[DD-PBE0 on r2SCAN geometries] interstitial La impurity in hydrogenated silicon carbonitride dielectric (amorphous SiCN:H, [H] = 39 at.%), defect charge 0, energetically preferred site of each cell, arithmetic mean over cells (remark: not checked against measurements; the glass is a bond-switching model): solution energy (against a free La atom) = -3.85 eV
[r2SCAN+rVV10 on r2SCAN geometries] an extra Ru atom in amorphous Si4O5N2, charge +1, Fermi level at mid-gap, mean over cells' lowest sites (remark: not checked against measurements; a learned potential made the glass): solution energy (against bulk Ru) = 3.47 eV, solution energy (against a free Ru atom) = -3.20 eV
[rev-vdW-DF2 on r2SCAN+rVV10 geometries] hydrogenated amorphous silicon carbide (SiC:H) with 42% H (modelled as Si40C44H60), one HCl molecule, at one cell's lowest site, centred 2.93 Å from the nearest atom of the undisturbed glass, closest contact H to H 1.77 Å (remark: not checked against measurements; the glass is a bond-switching model; for the intact gas, which may also react with the glass): solution energy (from the free gas, negative if bound) = -0.53 eV
[HSE06 on r2SCAN geometries] an extra Cu atom in amorphous SiOₓ with x = 1.75, charge -1, Fermi level at mid-gap, mean over cells' lowest sites (remark: not checked against measurements; the glass is a bond-switching model): solution energy (against a free Cu atom) = 0.84 eV
[optB86b-vdW on r2SCAN geometries] Ir (Fm-3m), Hf at a substitutional site (remark: not checked against measurements): solution energy (against bulk Hf) = -2.55 eV
[RPBE on rescaled r2SCAN geometries] NiSi (Pnma), Cl at an interstitial site, most stable site, Cl takes a site of Si and pushes that atom out, Cl next to 6 Ni and 3 Si, one Si atom moved from its own site to a site of Ni, host Ni displaced off the lattice sites, Cl taken from HCl with release of H2 (remark: not checked against measurements; the small cell strains the interstitial, raising its energy): solution energy (without zero-point energy) = 5.50 eV, solution energy (with zero-point energy from r2SCAN) = 5.48 eV
[rev-vdW-DF2 on r2SCAN+rVV10 geometries] amorphous SiCN:H dielectric whose H atomic fraction is 21% (represented by Si46N32C26H28), one Ne atom, lowest-energy site in one cell, centered 2.35 Å from the nearest atom of the pristine glass, shortest contact Ne–H 2.38 Å (remark: not checked against measurements; the glass is a bond-switching model): solution energy (from the free gas, negative if bound) = -0.05 eV
[PBEsol on r2SCAN geometries] CuAl2 (I4/mcm), Fe dopant on an Al site, element-rich limits at μ_i = μ_i(pure element) or where a vacancy formation energy reaches zero, other compounds neglected (remark: not checked against measurements): solution energy (Cu-rich, Fe from bulk Fe) = 0.68 eV, solution energy (Al-rich, Fe from bulk Fe) = 0.94 eV
[r2SCAN+rVV10] amorphous Si3N4, one H2 molecule, at one cell's lowest site, centred 2.55 Å from the nearest atom of the undisturbed glass, closest contact H to N 2.20 Å (remark: not checked against measurements; a learned potential made the glass; for the intact gas, which may also react with the glass): solution energy (from the free gas, negative if bound) = 0.05 eV, zero-point correction to the solution energy = 0.14 eV
[rev-vdW-DF2 on r2SCAN+rVV10 geometries] amorphous SiCN:H dielectric whose H atomic fraction is 39% (represented by Si36N22C28H54), one CH4 molecule, most stable site in a single supercell, center 2.33 Å from the nearest unperturbed host atom, shortest guest–host distance d(H–H) = 2.15 Å (remark: not checked against measurements; the glass is a bond-switching model): solution energy (from the free gas, negative if bound) = -0.15 eV
[optB86b-vdW on r2SCAN geometries] Al3Sc (Pm-3m), Si dopant on a Sc site, element-rich limits at μ_i = μ_i(pure element) or where a vacancy formation energy reaches zero, other compounds neglected (remark: not checked against measurements): solution energy (Al-rich, Si from bulk Si) = 1.37 eV, solution energy (Sc-rich, Si from bulk Si) = 3.28 eV
[PBEsol on r2SCAN geometries] W2C (P-31m), Cu dopant on a C site, lowest of the nonequivalent sites, elemental-reference or zero-vacancy-energy bounds for the rich limits, equilibrium with other compounds disregarded (remark: not checked against measurements): solution energy (W-rich, Cu from bulk Cu) = 3.41 eV, solution energy (C-rich, Cu from bulk Cu) = 3.62 eV